First-principles data

With HSE06@PBE, we obtain for the (10-10) surface of Rb2SnF6 (space group P-3m1) (21.4 Å film) an ionization potential of 9.3 eV.
With r2SCAN, we obtain for the (100) face of ZrTiO4 (zirconium titanate) (space group Pmn21) (3.9 Å thick film) an ionization potential of 7.9 eV.
With revTPSS, we obtain for an atomically thin sheet of tetragonal bismuthyl chloride (space group P4/nmm) (layer count 2) an ionization potential of 7.5 eV.
With HSE06@PBE, we obtain for the (10-10) face of Al2InGaO6 (space group P-3m1) (10.9 Å thick film) an ionization potential of 7.1 eV.